crystal	space group	case	method	remark	result	measured
trigonal Ge2InTe5Y	P3m1	neutral missing Ge atom (VGe) (site 1 of 2), 36-atom simulation cell, with respect to the elemental phases	r2SCAN	doubtful: it includes the strain energy of another functional's geometry	formation energy 0.4 eV	-
rhombohedral Al3As3BiGa	R3m	-	r2SCAN	-	computed band gap 0.0 eV	-
trigonal MoN2V	P-3m1	neutral Mo antisite on the vanadium site (Mo_V), 36-atom simulation cell, with respect to the elemental phases	r2SCAN	-	formation energy 1.7 eV	-
MgCdIn4O8	F-43m	neutral Mg-on-In antisite, 28-atom cell, from the pure elements	RPBE	doubtful: it includes the strain energy of another functional's geometry	formation energy -0.8 eV	-
wulfenite (lead molybdate)	I41/a	(001) facet, film thickness 12.0 Å	PBE	-	ionization energy 7.0 eV	-
tetragonal O4TiW	P-421m	-	LDA	-	formation energy -2.9 eV per atom	-
monoclinic SeTe (100)	C2	film thickness 5.6 Å	PBE	-	computed smallest direct gap 0.538 eV	bulk Se0.5Te0.5 (alloy, P3121): optical gap 0.75 eV (approximate, nominal composition, optical absorption)
Mo3Se5S	Cm	-	GFN1-xTB (tight binding)	doubtful: it relaxed to a cell whose proportions differ from the given one's by over 8%	bulk modulus 46 GPa	-
ZrSn2S6	C2/m	-	r²SCAN+D3(BJ)	-	electron effective mass 0.82 electron masses	-
rhombohedral CdSnTe2 (11-20)	R-3m	film thickness 6.5 Å	PBEsol	-	computed band gap 0.0 eV	-
trigonal tungsten sulfoselenide	P3m1	Bi at the Se position (BiSe) (site 3 of 3), Bi doping level: 16.7%	PBEsol	doubtful	net spin moment of the cell 0.225 μB; largest spin moment on one atom 0.061 μB	-
monoclinic B4Ga2N3P3	Cm	-	PBEsol	-	mean distance from Ga to its nearest neighbour 1.885 Å	-
monoclinic ordered Si0.5Ge0.5	Pm	neutral Si antisite on the Ge site (SiGe) (site 8 of 8), Si-rich limit, 32-atom supercell	PBE	doubtful	formation energy 0.1 eV	-
rock salt lithium bromide (001)	-	film thickness 8.3 Å	PBE	-	ionization energy 6.6 eV	-
In3GaSe3S	P3m1	neutral Ga vacancy, 32-atom cell, from the pure elements	PET-OMat-S (machine-learned potential)	doubtful: it includes the strain energy of another functional's geometry	formation energy 1.9 eV	-
rhombohedral copper aluminum ditelluride (11-20)	R-3m	film thickness 8.0 Å	PBEsol	-	electron affinity 3.4 eV	-
rhombohedral Li2NbO6Os	R3	Pd at the Li position (PdLi) (site 1 of 2), 1-in-8 replacement	LDA	-	density of states within about 0.4 eV of the Fermi level 0.471 states/eV per atom	-
tetragonal ordered Si2.5Ge0.5N4	I-4	-	PBEsol	-	electron effective mass 0.64 electron masses	-
hexagonal ordered CuTe0.5Se0.5 (11-20)	P-6m2	film thickness 10.1 Å	LDA	-	density of states within about 0.2 eV of the Fermi level 0.611 states/eV per atom	-
rock salt yttrium bismuthide (001)	Fm-3m	film thickness 6.3 Å	PBE	-	work function 4.0 eV	-
C	Fmmm	sheet, 1 layer	r²SCAN+rVV10	-	mean distance to the nearest neighbour 1.418 Å; height between the outermost atoms 0.000 Å; lattice constant a 2.456 Å	-
SbAs	R3m	-	r2SCAN	-	density of states within about 0.4 eV of the Fermi level 0.145 states/eV per atom	-
orthorhombic CoNi2Si6 (001)	Immm	film thickness 11.4 Å	PBE	-	work function 4.8 eV	-
CeAgCuGe2	I-4m2	-	PBE	-	bulk modulus 88 GPa	-